orthorhombic Cu2In3Ga3P4S4 (space group I222, #23)
functional: PET-OMAD-S (machine-learned potential)
S-wave velocity of the polycrystalline material: 2.635 km s⁻¹
Debye temperature from elastic constants: 317.9 K

hexagonal Sc3GaO (space group P63/mmc, #194), (10-10)-oriented surface, thickness t = 10.5 Å
functional: r²SCAN+rVV10
vacuum work function: 4.03 eV